DFT results

Bi3Pd2 in P6_3/mmc by DFT (r2SCAN) => mass density 11.24 g/cc, energy relative to competing phases 35 meV atom⁻¹, cohesive energy (E_coh) 3.22 eV/atom, DOS(E_F) 0.45 per eV per atom
NbRbO2 in P6_3/mmc by DFT (r2SCAN) => K_0 148 GPa